Simulation summary

- BaSrZnWO6 [F-43m, No. 216]: HSE06 magnetic moment per atom 0.00 μB per atom
- CsMg4Sb2P [P4/mmm, No. 123]: HSE06, with r2SCAN's spin-orbit correction calculated photodiode band gap 1.19 eV
- V4W3Al [Im-3m, No. 229]: r²SCAN shear modulus 110 GPa, Young's modulus 287 GPa
- MoZn3 [Pm-3m, No. 221], (1 1 1) surface plane: r²SCAN WF 4.56 eV